Computed values

PET-MAD-S 1.6 (machine-learned potential) gives tetragonal Al2GeTe (space group I-42d, No. 122) a VRH shear modulus G of 31.83 GPa, an E_Hill of 80.44 GPa, a second-order elastic constant C11 of 83.59 GPa, a second-order elastic constant C12 of 42.57 GPa, a second-order elastic constant C13 of 42.89 GPa and a second-order elastic constant C33 of 86.93 GPa.
PBEsol+D3(BJ) predicts that orthorhombic Ba3SSe2 (space group Immm, No. 71) has a vt (polycrystal) of 2.275 km s⁻¹ and a ΘD (elastic) of 234.8 K.
SevenNet-l3i5 (machine-learned potential) predicts that rhombohedral Sc2OS (space group R-3m, No. 166) has a bulk modulus B0 of 120 GPa.
DFT-r2SCAN gives rhombohedral ZnPb3S3Se (space group R3m, No. 160) (lattice fixed to that of SnPb3S3Se) (remark: doubtful: a control may not isolate what it is meant to, or may not be quite as described) a computed Eg of 0.93 eV.
PET-OMat-S (machine-learned potential) predicts that tetragonal GaAl6BN8 (space group P-4m2, No. 115) (+1% (001) biaxial strain) has a cell volume per atom of 10.2 Å^3/atom.
r2SCAN+rVV10 predicts that tetragonal NiCu4 (space group I4/m, No. 87) has a formation energy from the elements of 0.02 eV per atom.
DFT-r2SCAN gives monoclinic ordered MnS0.8Se0.2 (space group Cm, No. 8) (remark: not the ground state; without LO-TO splitting) a highest phonon wavenumber at q = 0 (without LO–TO splitting) of 301 1/cm.
DFT-PBEsol gives MgAg2SnS4 (space group P-42m) a formation energy from the elements of -0.54 eV per atom.
AM05 predicts that tetragonal KMg4Sb3 (space group P4/mmm, No. 123) has an electron band mass of 0.37 m_0.
DFT-HSE06 predicts that rhombohedral NaIrSe2 (space group R3m, No. 160) has a computed minimum vertical band gap of 1.763 eV.
r2SCAN0 predicts that Sc2S3 (space group C2/m) has a computed Eg of 2.88 eV. Experiment gives Sc2S3 (Fddd) a band gap of 2.8 eV.
PET-OMAD-S (machine-learned potential) predicts that orthorhombic HfZr2Pt3Sn3 (space group Amm2, No. 38) has a bulk modulus B0 of 150 GPa.